First-principles data

When BaBiO3 in R3, rhombohedral is calculated with r²SCAN+D4, the energy of formation is -1.95 eV/atom.
We ran r²SCAN+SOC on PbLaS2F in P4/nmm, tetragonal and found that its energy of formation is -1.99 eV/atom.
When Hf2TaMo3 in Cmm2, orthorhombic is calculated with DFT (LDA) (remark: doubtful: it includes the strain energy of another functional's geometry), the energy of formation is 0.06 eV/atom.
We ran hybrid DFT (HSE06) on V4WCr in P4/mmm and found that its energy of formation is 0.13 eV/atom.